With EAM (force field), we obtain for ZrTaAg [P4/nmm] a G_Hill of 42.30 GPa, an isotropic Young's modulus in the Voigt–Reuss–Hill (VRH) scheme of 114.4 GPa, an elastic constant C11 of 164.9 GPa, an elastic constant C12 of 119.8 GPa, an elastic constant C13 of 114.1 GPa and an elastic constant C33 of 144.9 GPa.

With HSE06, we obtain for intermetallic Rh3PtAl4 [Pmmm, No. 47] (P = 6 GPa) (remark: without LO-TO splitting) a top zone-centre optical mode of 353 1/cm.

Calculations on TaRhSn [F-43m] with PET-OMAD-S (machine-learned potential) yield a volume per atom of 19 Å³/atom.

With RPA@r2SCAN, we obtain for Cr2Ga [I4/mmm] a heat of formation of -0.1 eV/atom.

Calculations on intermetallic BaSr3Zn4In4 [Pm, No. 6] with PBEsol yield a minimum optical phonon frequency ω_min at the Γ point (imaginary modes negative) of 49.35 1/cm.

Calculations on Cu3AsS4 [P-43m, No. 215] with r2SCAN yield an a-axis length of 5.259 Å, a density ρ of 4.496 g/cm3, a mean nearest-neighbour distance of 2.274 Å, a d_min(As–first shell) of 2.298 Å and a maximum first-shell bond length around arsenic of 2.298 Å. Experiment gives Cu3AsS4 (phase not stated) a density of 4.37 g/cm³ (298 K, pycnometric).

Calculations on K2CaIBr3 [Cm] (+3% uniaxial strain along [010]) with PBEsol yield a total (electronic + ionic) dielectric constant of 8.

With r2SCANh, we obtain for SrTiF5 [C2/c] (at 1.5 GPa) a volume per atom of 16 Å³/atom.